Computed values

1. O2 on a monolayer of Ru on Re(0001), with oxygen at 1/4 ML: BEEF-vdW (VASP) E_act (O2 diss.) 0.00 eV, adsorption energy of dissociatively adsorbed O2 -3.82 eV, work function Φ before O2 reaches the surface 5.33 eV
2. O2 on O-covered Co(0001) (θ_O = 1/2 ML): HSE06 (VASP) E_act (O2 diss.) 1.04 eV, adsorption energy of dissociatively adsorbed O2 -1.28 eV, work function Φ before O2 reaches the surface 6.15 eV
3. O2/Mo(110) with 3/8 ML coadsorbed oxygen (beside the pair): r2SCAN (our DFT code, free layers: 2, k points: 12, layers: 4) E_act (O2 diss.) 0.00 eV, adsorption energy of dissociatively adsorbed O2 -7.58 eV, work function Φ before O2 reaches the surface 4.91 eV
4. O2 on an initially clean nickel (111) face: r2SCAN (our DFT code, free layers: 2, k points: 12, layers: 4) E_act (O2 diss.) 0.00 eV, adsorption energy of dissociatively adsorbed O2 -4.73 eV, work function Φ before O2 reaches the surface 4.92 eV
5. O2 on Ti(0001), with oxygen at 3/4 ML: the mean of r2SCAN and BEEF-vdW E_act (O2 diss.) 0.00 eV, adsorption energy of dissociatively adsorbed O2 -9.38 eV, work function Φ before O2 reaches the surface 4.86 eV
6. O2 on Ir(111), with oxygen at 1/4 ML: the mean of r2SCAN and BEEF-vdW E_act (O2 diss.) 0.00 eV, adsorption energy of dissociatively adsorbed O2 -2.33 eV, work function Φ before O2 reaches the surface 5.84 eV
7. O2 on Al(111), with oxygen at 3/8 ML, beside the pair: HSE06 (VASP, layers: 4) E_act (O2 diss.) 0.05 eV, adsorption energy of dissociatively adsorbed O2 -9.98 eV, work function Φ before O2 reaches the surface 3.99 eV
8. O2 on O-covered Nb(110) (θ_O = 1/4 ML): r2SCAN (our DFT code, free layers: 2, k points: 12, layers: 4) E_act (O2 diss.) 0.00 eV, adsorption energy of dissociatively adsorbed O2 -9.80 eV, work function Φ before O2 reaches the surface 4.41 eV
9. O2 on Os(0001), with oxygen at 3/8 ML, away from the pair: r2SCAN (VASP) E_act (O2 diss.) 0.00 eV, adsorption energy of dissociatively adsorbed O2 -3.82 eV, work function Φ before O2 reaches the surface 5.49 eV
10. O2 on O-covered Ru(0001) (θ_O = 1/2 ML): the mean of r2SCAN and BEEF-vdW E_act (O2 diss.) 0.00 eV, adsorption energy of dissociatively adsorbed O2 -3.63 eV, work function Φ before O2 reaches the surface 6.03 eV
11. O2/Rh(111) with 3/8 ML coadsorbed oxygen (beside the pair): r2SCAN (our DFT code, cutoff ev: 700) E_act (O2 diss.) 0.21 eV, adsorption energy of dissociatively adsorbed O2 -2.32 eV, work function Φ before O2 reaches the surface 6.04 eV
12. O2 on Pd(111), with oxygen at 1/2 ML: the mean of r2SCAN and BEEF-vdW E_act (O2 diss.) 1.88 eV, adsorption energy of dissociatively adsorbed O2 0.69 eV, work function Φ before O2 reaches the surface 6.43 eV
13. O2 on Pt(111) at +2.6% strain, with oxygen at 3/4 ML: BEEF-vdW (Quantum ESPRESSO, free layers: 2, k points: 12, layers: 4) E_act (O2 diss.) 1.39 eV, adsorption energy of dissociatively adsorbed O2 0.82 eV, work function Φ before O2 reaches the surface 6.65 eV